DFT results

When the orthorhombic Ni2Si(001)/wolframite-type ZnWO4(110) interface is calculated with r2SCAN+rVV10 (remark: this method failed a lab check: work of separation), the interfacial work of separation is 1.47 J m⁻².

When trigonal CaMg2Sb2(0001) covered by P-Ti3AlC(110) is calculated with r2SCAN+rVV10 with HSE06 band edges (remark: this method failed a lab check: a barrier's change between two metals on one substrate), the E_c − E_F at the interface is 0.32 eV and the E_F − E_v at the interface is 0.86 eV.

When the orthorhombic Ni2Si(100)/orthorhombic Si2CN4(100) interface is calculated with r2SCAN+rVV10, the minimum distance across the interface d_min is 1.86 Å and the interface dipole potential is -0.57 eV.

We ran r2SCAN+rVV10 with dielectric-dependent hybrid r2SCAN band edges on a cubic GaAs(110)/tetragonal InGaAs2(100) [zincblende (110)] heterostructure, coincidence cell 3 (remark: this method missed its lab check) and found that its valence band lineup (GaAs measured from InGaAs2) is -0.12 eV and its conduction band lineup (GaAs measured from InGaAs2) is 0.64 eV.

We ran a dielectric-dependent hybrid+SOC on the KTa0.75Nb0.25O3–SrZrO3 heterointerface on a (001) PrScO3 substrate and found that its valence band lineup (KTa0.75Nb0.25O3 measured from SrZrO3) is 0.457 eV, its theoretical band gap E_g of KTa0.75Nb0.25O3 is 3.356 eV and its theoretical band gap E_g of SrZrO3 is 5.876 eV.

We ran r2SCAN+rVV10 on the hexagonal LaSeF(0001)/cubic BaF2(111) interface and found that its interfacial work of separation is 1.07 J m⁻², its minimum distance across the interface d_min is 2.28 Å and its interface dipole potential is 1.94 eV.

When a tetragonal CuGaSe2(110)/tetragonal InGaP2(112) [zincblende (110)] heterostructure, coincidence cell 2 is calculated with r2SCAN+rVV10 with dielectric-dependent hybrid r2SCAN band edges (remark: not checked against measurements), the valence band lineup (CuGaSe2 measured from InGaP2) is 0.23 eV and the conduction band lineup (CuGaSe2 measured from InGaP2) is -0.35 eV.

We ran r2SCAN+rVV10 on the rutile-type IrO2(110)/cubic NaBr(100) interface (remark: this method failed a lab check: work of separation) and found that its interfacial work of separation is 0.89 J m⁻².

When PtSi on top of Si(110) is calculated with r2SCAN meta-GGA, the interface energy is 0.78 J m⁻².

When TaPd2 on top of H-terminated diamond(001) is calculated with r2SCAN with HSE06 band edges (remark: this method failed its lab check), the E_c − E_F at the interface is 4.76 eV and the E_F − E_v at the interface is 0.54 eV.

We ran r2SCAN+rVV10 on a Pt(001) coating on Hf-terminated SrHfO3(101) and found that its interlayer distance at the interface is 2.16 Å.

We ran r2SCAN+rVV10 with HSE06 band edges on a hexagonal CdS(11-20)/rhombohedral MgCN2(01-12) heterostructure and found that its valence band lineup (CdS measured from MgCN2) is 0.18 eV and its conduction band lineup (CdS measured from MgCN2) is -2.65 eV.

When HfV/ZrO2 is calculated with r2SCAN with HSE06 band edges (remark: a learned potential made the glass; doubtful), the E_F − E_v at the interface is 4.181 eV.

When MgAg on top of diamond(111) is calculated with r2SCAN with HSE06 band edges (remark: this method failed its lab check), the E_c − E_F at the interface is 4.30 eV and the E_F − E_v at the interface is 1.00 eV.

We ran r2SCAN+rVV10 with HSE06 band edges on tetragonal Si3Ge(112) [diamond structure (110)] covered by hexagonal MnAs(10-10) (remark: this method failed a lab check: a barrier's change between two metals on one substrate) and found that its E_c − E_F at the interface is 0.41 eV and its E_F − E_v at the interface is 0.42 eV.

We ran r2SCAN meta-GGA on TaPt3 on top of ZnO(0001) and found that its interface energy is 1.29 J m⁻².